Calculated properties

formula & case & functional & remark & lower bound on log₁₀(r_Ru(0001)/r_Si3N4) for hydroxylated Si3N4 at 250 °C & lower bound on log₁₀(r_Ru(0001)/r_Si3N4) for hydroxylated Si3N4 at 350 °C & upper-bound estimate of the decadic logarithm of the uptake-rate ratio of Ru(0001) to hydroxylated Si3N4 at 250 °C & upper-bound estimate of the decadic logarithm of the uptake-rate ratio of Ru(0001) to hydroxylated Si3N4 at 350 °C \\
\hline
Ru(0001) (bare) vs. β-Si3N4(0001) (OH: 6.0 nm⁻², NH: 6.0 nm⁻²) & initial uptake of tricarbonyl(trimethylenemethane)ruthenium after the inhibitor aniline (100 Pa; a layer with a one-molecule gap in each cell wherever it stays), precursor pressure of 10 Pa & transition-state theory on rev-vdW-DF2//r²SCAN+rVV10 (no better than guessing on published processes) & this method missed its lab check on sticking probabilities; first steps on ideal surfaces, not a film's selectivity; the limits are for a further step that takes 1 s or no time; the slab has a lower form; this approach missed its lab check on selectivity; uptake on Ru(0001) may be too high; uptake on hydroxylated Si3N4 may be too low & 13.0 & 11.6 & 15.4 & 14.6 \\